formula & system & method & remark & result \\
\hline
gaseous CuCl & name: copper monochloride & ωB97M-V//ωB97X-D3(BJ) & - & Cu 4s weight in the excess-electron MO of the relaxed anion 72 %; Cl 3p weight in the excess-electron MO of the relaxed anion 9 %; excess-electron orbital weight outside the occupied free-atom shells (relaxed anion) 14 %; excess-electron orbital RMS radius (optimised anion) 2.2 Å \\
gaseous Cu(NH3) & name: amminecopper & ωB97M-V//ωB97X-D3(BJ) & the ion is at best metastable & Cu 4s weight in the excess-electron MO of the relaxed anion 80 %; Cu 3d weight in the excess-electron MO of the relaxed anion 5 %; N 2s weight in the excess-electron MO of the relaxed anion 4 %; excess-electron orbital weight outside the occupied free-atom shells (relaxed anion) 7 %; excess-electron orbital RMS radius (optimised anion) 2.9 Å \\
gaseous Cu(dmap) & name: (1-dimethylamino-2-propoxo)copper & ωB97M-V//ωB97X-D3(BJ) & - & Cu 4s weight in the excess-electron MO of the relaxed anion 71 %; O 2p weight in the excess-electron MO of the relaxed anion 4 %; excess-electron orbital weight outside the occupied free-atom shells (relaxed anion) 17 %; excess-electron orbital RMS radius (optimised anion) 2.5 Å \\